Compound  Space group  Functional  Calculated electronic band gap [eV]
MgHfN2  Fdd2, No. 43  vdW-DF3-opt2  2.48